Computed values

Q: What does DFT (PBE) give for the (11-20) surface of rhombohedral IrRu [R-3m, no. 166] (film thickness 8.0 Å)?
A: The work function is 4.57 eV.

Q: What does DFT (PBEsol) give for a neutral V_Nb center in monoclinic Al9Nb2Ti [C2/m, no. 12] (calculated in a cell of 36 atoms)?
A: The mean outward shift of the defect site's first shell of neighbours is -0.024 Å and the largest shift of a host atom is 0.159 Å.

Task: estimate the PET-OMat-S (machine-learned potential) result for the (110) surface of B2 AlCo [Pm-3m, no. 221] (film thickness 6.0 Å).
Answer: surface energy 2.10 J/m2

Q: What does DFT (PBE) give for the (11-20) surface of trigonal PdSeTe [P3m1, no. 156] (film thickness 5.9 Å)?
A: The theoretical band gap is 0.00 eV.

Q: What does DFT (PBEsol) give for tetragonal Cd2Te5Zn3 [I-4m2, no. 119]?
A: The elastic constant C13 is 38.54 GPa, the elastic constant C33 is 64.06 GPa and the elastic constant C44 is 25.43 GPa.

Task: estimate the DFT (PBE) result for the (10-10) surface of hexagonal Mo2N [P6_3/mmc, no. 194] (film thickness 7.5 Å).
Answer: mean distance to the nearest neighbour 2.124 Å, distance between the film's outermost nuclei 5.491 Å and shortest distance between two atoms 2.083 Å

Task: estimate the HSE06 hybrid DFT result for the (100) surface of tetragonal InLi2O4Sc [I-4m2, no. 119] (film thickness 4.2 Å).
Answer: theoretical band gap 3.78 eV

Task: estimate the DFT (PBEsol) result for cubic AlMo6Pt [Pm-3, no. 200].
Answer: lattice constant a 4.943 Å

Task: estimate the SevenNet-0+D3(BJ) (machine-learned potential) result for a freestanding sheet of monoclinic Ga3InSe4 [Cm, no. 8] (thickness of 2 layers).
Answer: cleavage energy 0.30 J/m2

Q: What does PET-MAD-S 1.6+D3(BJ) (machine-learned potential) give for the (010) surface of CaF2 [Pnma] (3.6 Å film)?
A: The surface energy is 0.60 J/m2.
When CaF2 (fluorite, Fm-3m) is measured, the surface energy is 0.45 J/m² (controlled cleavage).

Task: estimate the r2SCAN+rVV10 result for the (110) surface of orthorhombic CoGeNiSi [Pmm2, no. 25] (film thickness 8.9 Å) (remark: doubtful: the cells may differ in a second way, such as a distortion that only some of them made, so their differences needn't come from the stated change).
Answer: density of states within about 0.2 eV of the Fermi level 0.620 states/eV per atom

Task: estimate the DFT (PBEsol) result for a neutral V_Zn center in rhombohedral AlInO4Zn [R3m, no. 160] (calculated in a cell of 49 atoms).
Answer: net spin moment of the cell 2 μB and largest spin moment on one atom 0.333 μB

Task: estimate the r2SCAN meta-GGA result for orthorhombic LiNa2S3 [Amm2, no. 38] (remark: doubtful: it includes the strain energy of another functional's geometry).
Answer: formation energy -1.00 eV/atom

Task: estimate the DFT (PBE) result for a sheet of TlGaSeTe (remark: doubtful).
Answer: work function 4.70 eV

Q: What does r2SCAN meta-GGA give for a neutral Au-on-Y antisite in YAuPb [F-43m] (24-atom cell)?
A: The mean outward shift of the defect site's first shell of neighbours is -0.028 Å and the largest shift of a host atom is 0.042 Å.

Q: What does r2SCAN+D3(BJ) give for a sheet of CdI2-type MgI2 [P-3m1] (4 layers)?
A: The cleavage energy is 0.19 J/m2.